{"compound": "intermetallic Sc3VRu4", "space_group": "R-3m", "method": "PET-OMat-S (machine-learned potential)", "remark": "without LO-TO splitting", "ω_max(Γ) [1/cm]": 269}
{"compound": "Zn3Sb2", "space_group": "C2/m", "method": "r2SCAN", "density of states N(E) averaged over approximately EF ± 0.2 eV [states/eV per atom]": 0.026}
{"compound": "lanthanum tantalum sulfide La3TaS7", "space_group": "Cmcm", "system": "under biaxial strain of +2% in the (001) plane", "method": "PET-OMAD-S+D3(BJ) (machine-learned potential)", "average volume per atom [Å3/atom]": 22.8}
{"compound": "ordered Ag2Cd0.5Hg0.5SnS2Se2", "space_group": "P1", "method": "PET-MAD-S 1.6+D3(BJ) (machine-learned potential)", "average volume per atom [Å3/atom]": 25.7}
{"compound": "Y4SnSiS2", "space_group": "I-4m2", "method": "PBEsol", "a [Å]": 5.746, "c lattice constant [Å]": 11.41, "ρ_calc [g/cm3]": 4.995, "average nearest-neighbor distance [Å]": 2.804}
{"compound": "NaNCO", "space_group": "R3m", "method": "OFR2", "reciprocal of the direction-averaged inverse hole effective mass [m₀]": 2.296}
{"compound": "TiTaS2Te2", "space_group": "P3m1", "method": "MACE-MPA-0 (machine-learned potential)", "remark": "doubtful: it includes the strain energy of another functional's geometry", "ΔHf [eV/atom]": -0.85}
{"compound": "intermetallic Nb4Au3", "space_group": "P6/mmm", "method": "PBEsol", "average volume per atom [Å3/atom]": 17.4}